Calculated properties

[PET-OMAD-S+D3(BJ) (machine-learned potential)] beta-GaSe [P63/mmc], sheet, 2 layers: cleaving energy = 0.5 J m⁻²
[MACE-MPA-0 (machine-learned potential)] Fe2Co5 [C2/m], (100) surface, 3.9 Å film: surface formation energy = 2.6 J m⁻²
[PBE+D4] Ga4TeSe3 [P3m1]: calculated largest energy gap near the Fermi level = 0.443 eV, calculated energy gap between occupied and unoccupied states = 0.443 eV
[LDA] graphite (C) [P63/mmc], sheet, 3 layers: cleaving energy = 0.1 J m⁻²
[LDA] Ta₃Mo₂CrN₆ [P3m1], O atom occupying a N lattice site (site 6 of 6), 16.7% O: electronic density of states near the Fermi level (within about 0.4 eV) = 0.477 states/eV per atom
[PBEsol] SrNi₂Ge₂ [I4/mmm], (101) face, 3.8 Å film: surface formation energy = 1.2 J m⁻²
[PBE] LaLu3O4Cl4 [I4mm]: mean electronic dielectric constant ε∞ = 3.866, n∞ (orientational average) = 1.966, optical birefringence (extraordinary minus ordinary) = -0.182
[PBE] Zr2PtZn [P4mm], Al substituting for Zn, 12.5% Al: electronic density of states near the Fermi level (within about 0.4 eV) = 0.582 states/eV per atom
[r2SCAN+D3(BJ)] BiSbSTe₂ [R3m], free-standing 2D crystal, 3 layers (remark: doubtful): ionization potential = 4.1 eV
[B3LYP] ZrPCl [P3m1], under +2.4% of biaxial strain in the (0001) plane: calculated largest energy gap near the Fermi level = 2.979 eV, calculated energy gap between occupied and unoccupied states = 2.979 eV
[PBE0@PBE] In₅GaTe₄Se₂, free-standing 2D crystal: ionization potential = 6.3 eV
[HSE06] InAs (indium arsenide): calculated E_gap = 0.4 eV [measured: band gap = 0.36 eV (sphalerite, at Γ)]
[vdW-DF2] HfTaN₂ [P6̄m2], (112̄0) face, 9.1 Å film: calculated E_gap = 0.0 eV
[r²SCAN] SrPb₂Al₃Ge₃H₃ [R3] (remark: doubtful: the cell and its end members may not have kept one structure): energy of mixing ΔE_mix (reference states: SrAlGeH and PbAlGeH, both in space group P3m1) = -0.708 meV per atom
[HSEsol] Bi3SbTe6 [Cm]: calculated E_gap = 0.4 eV
[PBEsol] NaLiNb₂O₆ [R3], Sn atom occupying a Nb lattice site (3-fold site), 1 in 8: lattice parameter a = 5.298 angstrom, c-axis lattice parameter = 14.81 angstrom, average distance from the dopant site to its 3 nearest neighbors = 2.030 angstrom, change in cell volume per atom = 0.922 %